First-principles data

Compound, Space group, Case, Functional, Remark, Result
"hydroxylated α-cristobalite SiO2(101) (single silanols, 4.9 OH/nm²)", -, "band of the O-H stretch of weakly hydrogen-bonded OH bonded to Si (one mode per cell) at the reacting site before the step O-H* + Hf(NEtMe)4 → O-Hf(NEtMe)3* + HNEtMe, computational cell 1.6 nm² in area", r²SCAN+rVV10, such values missed their lab check in r2SCAN+rVV10, harmonic wavenumber 3697 cm^-1; harmonic vibrational frequency upon H-to-D isotopic substitution 2693 cm^-1
delta-Ga, R-3m, r2SCAN structure, LAK + Boltzmann transport with a constant mean free path, not checked against measurements, transverse orbital magnetoresistance Δρ/ρ at Bλ = 100 T nm (averaged over three axes) 9.2 %; transverse orbital magnetoresistance Δρ/ρ at Bλ = 1000 T nm (averaged over three axes) 120 %; three-axis-averaged longitudinal orbital magnetoresistance at Bλ = 100 T·nm 5.3 %; three-axis-averaged longitudinal orbital magnetoresistance at Bλ = 1000 T·nm 54 %
the reaction cyclo[CH2CHCHCHCHCH]* → C6H6* + H* on Si-terminated Mo5Si3(110), -, -, RPBE//rev-vdW-DF2, not checked against measurements, energy of reaction with all species adsorbed separately -0.06 eV
gaseous WCl4, -, name: tungsten tetrachloride, ωB97X-D3(BJ), -, W Hirshfeld charge 0.48 e; Hirshfeld charge q(Cl) per atom -0.12 e; net Hirshfeld spin population at the W site 1.49; Hirshfeld spin population per Cl atom 0.13